Simulation summary

formula & symmetry & system & functional & remark & result \\
\hline
Ba2RuTlO6 & Fm-3m & - & r²SCAN & not the ground state & enthalpy of formation -1.91 eV atom⁻¹ \\
Ca$_{2}$ZrMnO$_{6}$ & #225 & on the lattice of Sr2ZrMnO6 & PBEsol+U & - & net magnetization 0.30 Bohr magnetons per atom \\
Zr$_{3}$Pt$_{4}$Sb$_{4}$ & #121 & - & PET-OMAD-S (machine-learned potential) & - & C$_{44}$ 49.86 GPa; Poisson's ratio ν$_{H}$ in the Hill approximation 0.326; polycrystalline P-wave velocity 4.098 km s⁻¹; transverse acoustic velocity v$_{T}$ in polycrystalline form 2.084 km s⁻¹; Debye temperature Θ$_{D}$ from the average sound velocity 245.3 K \\
Zn3MoO6 & R3 & -2% biaxial strain in the (0001) plane & RS-DDH & - & theoretical smallest valence-to-conduction band gap at the same k-point 3.354 eV \\
SnF$_{2}$ & #12 & - & HISS & - & theoretical smallest valence-to-conduction band gap at the same k-point 3.612 eV \\
Eu$_{3}$InO & #221 & - & PBEsol & - & net magnetization 4.23 Bohr magnetons per atom \\
CaPtAl$_{2}$ & #160 & - & RPA@r²SCAN & - & enthalpy of formation -0.78 eV atom⁻¹ \\
PbSnSSe & R3m & -2% biaxial strain in the (0001) plane & r²SCAN & doubtful & theoretical bandgap energy 0.00 eV \\